We ran r2SCAN on manganese incorporated on the ruthenium sublattice in RuCo2NiAl4 in C2, monoclinic (1 out of 4) and found that its maximum atom-resolved spin moment is 3.211 μ_B. We ran TM on antimony incorporated on the tellurium sublattice in CsRbTe in P4/nmm, tetragonal (1 out of 8) (remark: doubtful: differences from other cells or methods may come from unequal k-meshes, smearings or other settings) and found that its maximum atom-resolved spin moment is 0.286 μ_B. When the (001) surface plane of YFeF6 in Fm-3m, cubic (12.3-Å-thick slab) is calculated with HISS, the maximum atom-resolved spin moment is 4.340 μ_B. When HfZrVS6 in Cm, monoclinic is calculated with HSEsol, the maximum atom-resolved spin moment is 1.079 μ_B. When the (111) surface plane of Cr2Pt6B in Fm-3m, cubic (4.6-Å-thick slab) is calculated with PBEsol (remark: doubtful: the result may have an error that comes from the set-up or the analysis), the maximum atom-resolved spin moment is 3.130 μ_B. We ran HSE06 on a slab model of the (001) surface of Pt3AgCu8 (t_film ≈ 13 Å, surface ∥ parent {111}_cubic, outermost Cu → Ni) (remark: doubtful) and found that its maximum atom-resolved spin moment is 1.002 μ_B. We ran r2SCAN on molybdenum incorporated on the zirconium sublattice in orthorhombic SrZrO3 in Pnma, orthorhombic (with 25% molybdenum) (remark: doubtful: differences from other cells or methods may come from unequal k-meshes, smearings or other settings) and found that its maximum atom-resolved spin moment is 1.197 μ_B. When ThNpO2Se2 in Imma, orthorhombic is calculated with r2SCAN+SOC, the maximum atom-resolved spin moment is 2.998 μ_B and the largest orbital moment magnitude on any atom is 1.313 μ_B. We ran HSE06 on arsenic incorporated on the selenium sublattice (next to 5 Ba and 1 Ca) in Ba3CaSe4 in Cmmm, orthorhombic (1 out of 16) (remark: doubtful: two programs disagree under PBEsol) and found that its maximum atom-resolved spin moment is 0.626 μ_B. We ran r2SCAN+rVV10 on the (10-10) surface plane of CoAlF6 in R-3, rhombohedral (4.3-Å-thick slab) and found that its maximum atom-resolved spin moment is 3.174 μ_B. When OsInO4 in P2_1/c, monoclinic is calculated with HSE06, the maximum atom-resolved spin moment is 2.242 μ_B. We ran LDA on a neutral missing sulfur atom (site 1 of 8) in Hf2ZrTiS8 in P3m1, trigonal (simulation box of 36 atoms) and found that its maximum atom-resolved spin moment is 0.000 μ_B. We ran HSE06 on AgCo4MnSe8 in F-43m, cubic and found that its maximum atom-resolved spin moment is 4.296 μ_B. We ran r2SCAN on MgNi4O8 in R-3m, rhombohedral (remark: not the ground state) and found that its maximum atom-resolved spin moment is 1.676 μ_B. When chromium incorporated on the manganese sublattice in MnPtNi2N in P4/mmm, tetragonal (1 out of 8) is calculated with HSE06, the maximum atom-resolved spin moment is 3.617 μ_B. We ran PBEsol on TlCrF6 in R-3 and found that its maximum atom-resolved spin moment is 2.631 μ_B.